Calculated properties

Chevrel-phase NdMo₆Se₈ by r2SCAN -> D(E_F) 0.55 per eV per atom